Simulation summary

Formula, Space group, Functional, Remark, Harmonic mean of the directional hole effective masses [mₑ]
GeSn2N4, P21/m, DFT-PBEsol, doubtful, 4.370